Crystal, Space group, System, Functional, net magnetic moment M per 2-atom cell at tensile strain ε = 0% [Bohr magnetons], net magnetic moment M per 2-atom cell at tensile strain ε = 1% [Bohr magnetons], net magnetic moment M per 2-atom cell at tensile strain ε = 2.5% [Bohr magnetons], net magnetic moment M per 2-atom cell at tensile strain ε = 5% [Bohr magnetons], net magnetic moment M per 2-atom cell at tensile strain ε = 6.2% [Bohr magnetons], net magnetic moment M per 2-atom cell at tensile strain ε = 7.5% [Bohr magnetons]
Co, P63/mmc, "in tension along [2-1-10], other stresses relaxed", GGA-PBEsol, 3.14, 3.15, 3.16, 3.17, 3.19, 3.2